| formula | system | theory | remark | result |
|---|---|---|---|---|
| Cu-doped Ru(0001)/bcc Ta(110) coincidence interface | interfacial solute density of one atom per 0.76 nm², 6:5 surface cells in coincidence at 19.5°, tantalum layer strained by 0.2% and -1.8% | r2SCAN | this method missed its lab check; an idealized interface, with no sites tried inside the Ta; the conductor would break within itself first | Δ(2γ_int) per solute atom in the Rice-Wang model, solute on the Ru fracture surface (negative = embrittling) -0.42 eV; change in work of separation per unit area (solute on the Ru fracture surface) -0.09 J/m² |
| amorphous Ta$_{2}$O$_{5}$ with 4.7 OH per 100 Å² of surface | reaction C3H9OSi* + H* → C3H10OSi at a full inhibitor layer of (dimethylamino)trimethylsilane (bound by SiMe3(NMe2) + H* → SiC3H9* + C2H7N; 3.9 per nm²), 1.27 nm² supercell | r²SCAN+rVV10 | one patch of a glass that a learned potential made; the slab has a lower form | net Bader charge of the reacting H atom at the TS 0.63 e |
| Al$_{2}$O$_{3}$/In$_{0.5}$Ga$_{0.5}$As(110) | mean line of the regular As atoms inside the In0.5Ga0.5As in a stack | PBEsol ΔSCF on HSE06 geometries | one small model of the interface; the alloy is an ordered stand-in | ΔE$_{B}$(As 3d) relative to AsH$_{3}$(g) (solid from E$_{VBM}$ of In$_{0.5}$Ga$_{0.5}$As, gas from E$_{vac}$) -8.05 eV |
| cubic (zinc blende) Al$_{0.67}$Sc$_{0.33}$N with 4.17% cation substitution by Ca and 4.17% anion substitution by O | fully relaxed Al$_{30}$Sc$_{16}$Ca$_{2}$N$_{46}$O$_{2}$ supercell, one special quasi-random structure | LDA | not checked against measurements | energy above the wurtzite phase 130.3 meV per formula unit |
| adsorbed Cu monomer on the half-monolayer (2×1) phase of O on W(110) (O in threefold hollow sites) | - | transition-state theory on rev-vdW-DF2 with r²SCAN+rVV10's prefactor | the same calculation in r2SCAN+rVV10 missed its lab check on barriers | single-path hopping rate in the second most favorable direction at 25 °C 4.8e-16 s⁻¹; single-path hopping rate in the second most favorable direction at 100 °C 1.6e-10 s⁻¹; single-path hopping rate in the second most favorable direction at 250 °C 0.00033 s⁻¹; single-path hopping rate in the second most favorable direction at 400 °C 1.0 s⁻¹ |
| reaction MoCp(CO)2(NO)* → MoCp(CO)(NO)* + CO* on Mo(110) precovered with 11.4 O per nm² | surface cell area 1.75 nm² | RPBE//rev-vdW-DF2 | the layer rearranges into a higher form than its reference, and a lower one may exist; the layer has a lower arrangement that the search missed; the barrier may be too high, as the path starts above the reactants' lowest state | intrinsic activation energy of the surface step, from the adsorbed reactant 1.28 eV; E$_{a}$,rev (from separately adsorbed products) 2.08 eV |
| a single Mo adatom on monolayer 1T-HfS2 | unreacted with the surface | rev-vdW-DF2 | the same calculation in r2SCAN+rVV10 missed its lab check | adatom binding energy E$_{b}$, free-atom reference (positive = bound) 4.08 eV |
| SiC adsorbed on Al/Co-terminated CoAl(110) | - | rev-vdW-DF2 | - | Bader charge on the adsorbate (net) -1.09 e; ΔWF on adsorption, 0.91 nm² per adsorbate 0.03 eV; ω$_{max}$ of the adsorbate (harmonic) 806 1/cm |